Crystal  System  Theory  W 5d component of the MO hosting the attached electron after geometry relaxation of the anion [%]  Cl 3p component of the MO hosting the attached electron after geometry relaxation of the anion [%]  Root-mean-square radius of the excess electron's orbital at the optimized anion geometry [Å]
gaseous WOCl4(py)  name: tetrachlorooxo(pyridine)tungsten  ωB97M-V//ωB97X-D3(BJ)  68  28  1.7